DFT results

optB88-vdW//rev-vdW-DF2 run on surface step NH3* + F* ⟶ NH2* + HF* on NbSi2(10-12) terminated by Si (remark: not checked against measurements) finished: ΔEr (each adsorbed species calculated separately) = 0.71 eV
r²SCAN run on N on O's site in amorphous InGaZnO4 (cooled at 270 K/ps), at an O site originally bonded to Ga at 1.82 Å, In at 2.14 Å, In at 2.32 Å, Fermi level at the conduction band minimum, against ½N2 and ½O2 (remark: a learned potential made the glass; not checked against measurements, and a related check on crystals missed; a single hole may be bound too weakly; one site in one model) finished: ΔEf (charge 0) = 4.47 eV
ωB97M-V//ωB97X-D3(BJ) run on gaseous SnCl4(OMe2), name: tetrachloro(dimethyl ether)tin finished: chlorine 3p content of the orbital containing the added electron in the fragmented negative ion = 48 %, tin 5s content of the orbital containing the added electron in the fragmented negative ion = 36 %, tin 5p content of the orbital containing the added electron in the fragmented negative ion = 10 %, r.m.s. radius of the captured electron's orbital in the anion after dissociation = 2.3 Å
ωB97M-V//ωB97X-D3(BJ) run on precursor complex for the gas-phase MoO2Cl2 + SiCl2 → MoO2(SiCl3)Cl insertion, spin multiplicity 1 (remark: not checked against measurements) finished: H − H(separated reactants) at 298 K = -35.0 kJ/mol
PBEsol + dilute-defect thermodynamics with r2SCAN vibrations run on intermetallic Al6Re (space group Cmcm, orthorhombic), Re_{Al}, site with mult. 8, site symm. 2.. (remark: not checked against measurements) finished: log10 of the equilibrium defect site fraction (per lattice site) at 400 °C, on-stoichiometry = -15.3, log10 of the equilibrium defect concentration per lattice site at 400 °C with 0.2 at.% excess Al = -23.3, log10 of the equilibrium defect concentration per lattice site at 400 °C with 0.2 at.% excess Re = -6.3
r2SCAN + T-matrix and Boltzmann transport run on β-Si3N4 (space group P63/m, hexagonal), Ge_{Si}, orientationally averaged, 1×10²⁰ cm⁻³ defects in the -2 charge state, Ge displaced on relaxation into an interstitial–vacancy-like pair, without phonon–carrier scattering (remark: this method missed its lab check on dopants that give free carriers; may not be converged in the phonon mesh; this method makes the pure crystal's conductivity far too high) finished: lattice thermal conductivity κL at room temperature in the mass-only approximation for defect scattering = 123 W/(m K)
r2SCAN+rVV10 run on clean (111) facet of Cu, reaction [C5H7O2]* + HfCp(NMe2)3 → NMe2* + [C5H7O2]Hf(C5H5)(NMe2)2* (HfCp(NMe2)3 = (cyclopentadienyl)tris(dimethylamido)hafnium) at a full inhibitor layer of acetylacetone (enol) (bound by Hacac → C5H7O2* + ½ H2; 2.7 per nm²), less one molecule per cell,, supercell area of 1.48 nm² (remark: not checked against measurements; an unconfirmed saddle) finished: transition-state energy referenced to the reactants at infinite separation = -0.23 eV, activation energy from the adsorbed state = 0.91 eV
PBEsol on r2SCAN geometries run on RuAl (space group Pm-3m), Mn on Ru's site at the antiphase boundary on (112), with a shift of 1/2[11-1], after sliding sideways from the ideal structure (remark: not checked against measurements; this method finds another magnetic state) finished: segregation energy at the site closest to the fault plane (negative = bound) = -0.352 eV
CCSD(T)//ωB97X-D3(BJ) run on gas-phase ligand-exchange reaction NbCl5 + AlH3 → NbHCl4 + AlH2Cl (remark: not checked against measurements; its basis overbinds saddles with such heavy atoms, so the barrier is probably too low) finished: enthalpy of the singlet transition state for step 2 of 2 relative to the separated reactants at 298 K = -103.6 kJ/mol
RPBE//rev-vdW-DF2 run on Ni(CH3CH(CH3)NCHCHNC(CH3)CH3) moiety bound to the (111) face of elemental nickel (remark: the same calculation in rev-vdW-DF2 missed its lab check) finished: formation energy relative to Ni(s), CH4(g), NH3(g) and H2(g) = 10.50 eV
RPBE at r2SCAN's lattice run on quartz (SiO2) (space group P3221, trigonal), C_{O}–K_{i} complex, charge +2, C1 symmetry, local vibrational mode: the only one, in a phonon gap (remark: its lab check passed, but had no case like this; may lie within the host's longitudinal optical band) finished: harmonic vibrational wavenumber = 887 1/cm
r2SCAN+rVV10 run on bare Mo(110), reaction MoCl5 → MoCl4* + Cl* at a full inhibitor layer of methanesulfonic acid (bound by MeSO3H → CH3SO3* + ½ H2; 5.9 per nm²), 1.54 nm² cell (remark: not checked against measurements; the inhibitors move aside, over an unknown barrier) finished: transition-state energy referenced to the reactants at infinite separation = 1.27 eV, ΔEr for forming the adsorbed products from the non-interacting reactants = -0.03 eV
PBEsol on HSE06 geometries run on Si, S_{Si}–V_{Si} complex, charge -1, spin 1/2, about Cs symmetry, nucleus: Si with 4 Si at 2.36 to 2.40 Å, 4.14 Å from the atom with the most spin, mean of 2 alike (remark: not a gapped ground state in this method; sensitive to the k-mesh; rough, as it's sensitive to the k-mesh; the isotropic part lacks core polarization) finished: Fermi-contact hyperfine coupling a for silicon-29 = -11.7 MHz, A_dip(²⁹Si) (A∥ = A_iso + 2A_dip) = -1.48 MHz
LAK on r2SCAN geometries run on amorphous ternary oxide containing indium and zinc in a mole ratio of 1 to 5, Zn atom (bonded to 3 O and 1 H; to 4 O without the defect; 1.66 Å from the defect) at interstitial H (charge -1; as H on metal; nearest metals Zn at 1.6 Å, Zn at 1.7 Å, Zn at 2.7 Å, Zn at 2.7 Å and Zn at 2.8 Å) (remark: such values missed their lab check; a learned potential made the glass; usually not the lowest form at this charge) finished: ⁶⁷Zn NMR quadrupolar coupling parameter C_Q = 20.7 MHz
transition-state theory on r2SCAN+rVV10 run on clean (110) surface of NiAl, reaction H2 → H* + H*, supercell area 0.92 nm², p_gas = 10 Pa (remark: this method missed its lab check on barriers; assumes that the H is carried off) finished: log10(r_net / s⁻¹) per site at 150 °C, competing reactions neglected = 3.6, log10(r_net / s⁻¹) per site at 250 °C, competing reactions neglected = 3.6, log10(r_net / s⁻¹) per site at 350 °C, competing reactions neglected = 3.6, log10(r_net / s⁻¹) per site at 450 °C, competing reactions neglected = 3.5
r2SCAN+rVV10//rev-vdW-DF2 run on SiH3N(C(CH3)(NCH(CH3)2))(CH(CH3)2) adsorbed at the NiSi(111) facet with mixed nickel and silicon termination (remark: the same calculation in rev-vdW-DF2 missed its lab check on binding energies) finished: ΔG_ads (harmonic approximation, 200 °C, 10 Pa) = 0.01 eV, ΔG_ads (harmonic approximation, 300 °C, 10 Pa) = 0.33 eV, ΔG_ads (harmonic approximation, 400 °C, 10 Pa) = 0.64 eV
r²SCAN run on Ga2O3 in the amorphous phase, Ga atom (bonded to 4 O; to 5 O without the defect; 2.97 Å from the defect) at an O vacancy (charge +2; the missing O was bonded to 3 Ga; nearest metals Ga at 2.0 Å, Ga at 2.1 Å, Ga at 2.7 Å, Ga at 3.0 Å and Ga at 3.0 Å) (remark: not checked against measurements; a learned potential made the glass; without the cell's charged background, about 0.2 eV higher per unit of positive charge; with the core hole its sign may differ) finished: ΔEB(Ga 1s, initial state) with respect to the pristine-film Ga average = 0.43 eV, initial-state Ga 1s core-level binding energy shift relative to the same atom in the defect-free structure = 0.49 eV
ωB97M-V/C-PCM//B3LYP-D4 run on Si–O bond cleavage in Si(OH)F2-OSiH3 (a cluster model of SiO2) by HF2⁻ in aqueous solution, plus 3 explicit H2O, etchant conc. 1 M, proceeding associatively (remark: this method missed its lab check; in ωB97M-V/SMD it lies below a neighboring minimum, so is no barrier from that side) finished: relative Gibbs energy of the third transition state (hydrogen transfer, 25 °C, separated reactants = 0) = 7.2 kJ/mol
r2SCAN molecular dynamics run on Pt(111) without adsorbates, one impact of a neutral 6.8 eV Xe atom, 45° off-normal incidence, aimed along a line 1.84 Å from one top-layer Pt atom and 1.91 Å from another, substrate temperature 0 K, depths relative to the highest substrate atom, negative above it (remark: one trajectory, not a mean) finished: instantaneous penetration depth of the projectile at 113 fs = -1.96 Å, instantaneous penetration depth of the projectile at 134.2 fs = -1.84 Å, instantaneous penetration depth of the projectile at 189.1 fs = -2.17 Å, instantaneous penetration depth of the projectile at 242.4 fs = -2.90 Å, instantaneous penetration depth of the projectile at 295.2 fs = -3.67 Å, instantaneous penetration depth of the projectile at 348.2 fs = -4.44 Å
r²SCAN run on amorphous oxide with a metal composition of In:Ga:Zn = 3:2:1, In atom (neighbours O at 2.08, 2.16, 2.20, 2.25, 2.26 and 2.30 Å; nearest metal In at 3.09 Å; 4.39 Å from the defect) at an O vacancy holding two H (charge +1; as H2; the missing O was bonded to 2 In, 1 Ga and 1 Zn; nearest metals Ga at 2.0 Å, Zn at 2.6 Å, In at 2.8 Å, In at 3.1 Å and In at 3.6 Å) (remark: not checked against measurements; a learned potential made the glass; it may ionize in a larger cell; this method's Ga and In couplings were 30 to 70% too small in two measured radicals; the isotropic part lacks core polarization; this form is never the stable one in HSE06) finished: Fermi contact term for ¹¹⁵In = 60.8 MHz, principal ¹¹⁵In hyperfine coupling constant of least magnitude = 59.4 MHz, principal value of A(¹¹⁵In) with the second-largest magnitude = 59.9 MHz, ¹¹⁵In hyperfine coupling tensor principal component (largest in magnitude) = 63.2 MHz
r2SCAN ΔSCF on r2SCAN+rVV10 geometries run on amorphous HfO2 with 6.7 F atoms/nm², surface Hf atom (bonded to 5 O and F; 3.2 Å below the surface's top heavy atom; one of 2 alike) (remark: its lab check passed, but had no case like this; one small patch, and a learned potential made the glass; the surface is metastable, as it has a lower form; its calibration, in a metal, may not carry over; less sure for a transition metal in a compound) finished: Hf 4f7/2 binding energy (referenced to the vacuum level, calibrated to one measured line) = 22.53 eV
r2SCAN-D4//PBE0-D3(BJ) run on gas-phase reaction ZrCp2(NMe2)2 → ZrCp2(NMe2) + NMe2 (remark: not checked against measurements) finished: bond dissociation enthalpy, ΔH_298 = 265.4 kJ/mol
DFT-LDA run on 5-layer stack of BN in Ab Bc Ab Bc Ab stacking, stacking listed bottom to top, anions in uppercase (remark: not checked against measurements) finished: atom-averaged electrostatic potential of layer 2 minus that of layer 1 (counting from the bottom) = 157.6 mV, atom-averaged electrostatic potential of layer 3 minus that of layer 2 (counting from the bottom) = -136.5 mV, atom-averaged electrostatic potential of layer 4 minus that of layer 3 (counting from the bottom) = 136.5 mV, atom-averaged electrostatic potential of layer 5 minus that of layer 4 (counting from the bottom) = -157.6 mV
GGA-PBEsol run on tetragonal (P42/nmc) ZrO2 with Ba on 6.25% of the cation sites and compensating vacancies on 3.12% of the O sites, clamped to the polar phase's (001) plane at 0% biaxial strain, in its own lowest orientation, one quasi-random Zr30Ba2O62 cell (remark: not checked against measurements; the tetragonal cell is distorted, and is tetragonal only on average) finished: orientationally averaged ε∞ = 5.48